Simulation summary

When PtNiY2 in Pmc21, no. 26 is calculated with r²SCAN, the interband part of Im ε(ω) at a photon energy of 0.5 eV is 35, the interband part of Im ε(ω) at a photon energy of 0.75 eV is 47, the interband part of Im ε(ω) at a photon energy of 1 eV is 37, the interband part of Im ε(ω) at a photon energy of 1.25 eV is 29, the interband part of Im ε(ω) at a photon energy of 1.5 eV is 25 and the interband part of Im ε(ω) at a photon energy of 2 eV is 18.
When RuYGe in I4/mmm, no. 139 is calculated with r²SCAN, the n(Ge 4p) per atom summed over filled states is 3.0 and the E_F-referenced center of mass of the occupied Ge 4p partial DOS is -2.84 eV.